- adsorbed atomic Cl on (2×1) Ge(100) in which every dimer has one SH at one end and one H at the other, the SH ends all on the same side of the row, θ = 0.78 nm⁻²: r2SCAN+rVV10 (remark: a self-trapped state could be lower; the gap nearly closes, so it's sensitive to the cell and method) shortest bond from adsorbate Cl to surface Ge 2.87 Å, shortest hydrogen bond (S-H···Cl, from the surface's H to the acceptor) 2.30 Å